First-principles data

| Formula | Symmetry | Functional | Formation energy [eV/atom] | observed |
|---|---|---|---|---|
| ZrI2 | P-1 | r²SCAN+rVV10 | -1.0 | ZrI2 (phase not stated): formation enthalpy = -259 kJ/mol, or -0.895 eV/atom (298 K) |
| Sr7Br2Cl12 | P-6 | r²SCAN+rVV10 | -2.8 | - |
| Cd2Cl3F | C2/m | r²SCAN+rVV10 | -1.7 | - |
| Ti8GeSb2 | C2/m | r²SCAN | -0.4 | - |
| Na2AuSb | Cmcm | r²SCAN+rVV10 | -0.5 | - |
| V4W5Mo4 | C2/m | r²SCAN | -0.1 | - |
| La2RuAgIn | P2_1/m | r²SCAN | -0.4 | - |
| Fr2P2S6 | Immm | r²SCAN+rVV10 | -0.8 | - |
| RbSrIrH6 | F-43m | r²SCAN | -0.6 | - |
| La2NbIr4Si3 | P-4m2 | r²SCAN | -1.0 | - |
| Ir2B | Fdd2 | r²SCAN | -0.1 | - |
| Rb2Ce2MnSe6 | C2/m | r²SCAN+rVV10 | -1.6 | - |
| Ag3Ga5 | Pmm2 | r²SCAN | 0.1 | - |
| Sb2TeCl | R-3m | r²SCAN+rVV10 | -0.4 | - |
| CaSc5Pt6 | Cmmm | r²SCAN | -1.2 | - |
| Ba7Sc(BO3)6 | R-3 | r²SCAN | -3.0 | - |
| Cs2ReBr6 | Fm-3m | r²SCAN+rVV10 | -1.3 | - |
| ordered BaGa1.5Al0.5 | Fmmm | r²SCAN | -0.5 | - |
| CeMn2I8 | C2/m | r²SCAN+U+rVV10 | -1.0 | - |
| CsTaPS6 | P2_1/c | r²SCAN+rVV10 | -0.9 | - |
| Ca2AlGeP | P21/m | r²SCAN | -0.9 | - |
| Sc2HfB6 | P6/mmm | r²SCAN | -1.0 | - |
| RaHAt | P4/nmm | r²SCAN+rVV10 | -1.3 | - |
| Ca2Pd3Ga4Sn | P-4m2 | r²SCAN | -0.7 | - |